DFT results

compound  symmetry  method  theoretical band gap [eV]
Mg$_{3}$Se$_{4}$V  Pm$\bar{3}$m  r2SCAN+rVV10  1.61